First-principles data

DFT (r2SCAN) gives the W_{Hf}–Al_{Zr} center in ordered Hf0.5Zr0.5O2 (No. 7) (an ordered alloy, in its lowest form at each charge) (remark: not checked against measurements) a relaxation volume in charge state 0 of -8.3 Å3. r²SCAN+rVV10 predicts that an O vacancy near the interface of amorphous SiO2 on monolayer MoS2 (4.5 Å into the amorphous SiO2 from interface 1, total charge 0, reaction: Si-Si + a free H atom → Si• + H-Si, or a bridge of H) (remark: one path at one site in one model; may include a change elsewhere in the stack; the start was held apart, and is no minimum; not checked against measurements) has an initial-state energy relative to the neutral site and a free H atom of -0.10 eV.